According to r2SCAN, Ru2CaBaO8 in R-3, No. 148 has a phonon free energy at 50 K of 59 meV per atom, a phonon free energy at 100 K of 56 meV per atom, a phonon free energy at 200 K of 40 meV per atom, a phonon free energy at 298 K of 17 meV per atom, a phonon free energy at 600 K of -93 meV per atom and a phonon free energy at 1000 K of -294 meV per atom. At the r2SCAN level, Be2PN3 in Cmc21 shows a highest polar LO phonon frequency of 1199 1/cm. According to r2SCAN, copper in Fm-3m, No. 225 has an orientation-averaged linear expansion coefficient α(300 K) of 14.7 ppm/°C, a linear thermal expansivity α averaged over the range 300–1000 K of 15.4 ppm/°C, an αL (full QHA, 300 K) of 16.1 ppm/°C, an average Gruneisen parameter at 300 K of 2.05, a thermal pressure coefficient γV at 300 K of 7.0 MPa/K and a ΔVZP/V_static of 0.59 % of volume. Experimentally, it has a linear thermal expansion coefficient of 17 10⁻⁶/K (annealed) and a Grüneisen parameter of 2.02 (fcc, 298 K). At the HSE06 with spin–orbit coupling level, holes in PdK2C2 in P-3m1, No. 164 shows a thermopower at 300 K for a doping level of 1e+18 cm⁻³ of 719 μV K⁻¹, a thermopower at 300 K for a doping level of 1e+19 cm⁻³ of 521 μV K⁻¹, a thermopower at 300 K for a doping level of 1e+20 cm⁻³ of 323 μV K⁻¹ and a thermopower at 300 K for a doping level of 1e+21 cm⁻³ of 124 μV K⁻¹. According to r2SCAN, ZnCdMg6O8 in P4/mmm, No. 123 has an εs of 14.3. According to r2SCAN, O3-ScNaO2 has a Fröhlich polaron constant α of conduction electrons of 3.16, a polaron binding energy for electrons of 254 meV, an electron polaron effective mass of 2.5 m_e, a Fröhlich coupling constant α for holes of 3.63, a polaron binding energy Ep (holes) of 290 meV and a polaron-renormalized hole effective mass of 4.8 m_e. At the r2SCAN level, orthorhombic calcium stannate shows a thermal pressure slope ∂Pth/∂T along a at 300 K of 3.0 MPa/K, a compressive thermal stress along b per unit temperature rise in a fixed cell at 300 K of 4.1 MPa/K and a ∂Pc/∂T at constant strain at 300 K of 4.3 MPa/K. According to r2SCAN, Mn5C2 in C2/c, No. 15 has a Mn rms displacement from equilibrium along a, ⟨u_a²⟩^(1/2), at 298 K of 0.072 Å, a root-mean-square displacement of manganese atoms along b at 298 K of 0.069 Å, a root-mean-square displacement of manganese along the c axis at 298 K of 0.064 Å, a C rms displacement from equilibrium along a, ⟨u_a²⟩^(1/2), at 298 K of 0.099 Å, a root-mean-square displacement of carbon atoms along b at 298 K of 0.077 Å and a root-mean-square displacement of carbon along the c axis at 298 K of 0.065 Å. According to r2SCAN, matlockite-type SrClF in P4/nmm (at 600 K) has a lattice thermal conductivity κL in the a direction of 1.9 W m-1 K-1, a κL,b of 1.9 W m-1 K-1 and a κph ∥ c of 1.1 W m-1 K-1. At the r²SCAN with spin–orbit coupling level, mobile electrons in Pb3GeO5 in P2_1, No. 4 shows a thermopower at 300 K for a doping level of 1e+18 cm⁻³ of -492 μV K⁻¹, a thermopower at 300 K for a doping level of 1e+19 cm⁻³ of -295 μV K⁻¹, a thermopower at 300 K for a doping level of 1e+20 cm⁻³ of -117 μV K⁻¹ and a thermopower at 300 K for a doping level of 1e+21 cm⁻³ of -38 μV K⁻¹. At the r²SCAN+U level, CoMg5O6 in C2/m, No. 12 shows a formation energy from the elements of -2.75 eV/atom. At the r2SCAN level, GaAgBaF6 in P312, No. 149 (remark: has imaginary modes; without LO-TO splitting) shows a top zone-centre optical mode of 529 1/cm.